First-principles data

When N at the C position (site 4 of 4) in NbSi<sub>3</sub>C<sub>4</sub> in P3m1 (25% N-doped) is calculated with GGA-PBEsol, the lattice constant a is 3.076 Å, the unit cell dimension c is 11.37 Å, the average distance from the dopant site to its 4 nearest neighbors is 2.124 Å and the relative variation of the volume per atom is 3.528 %.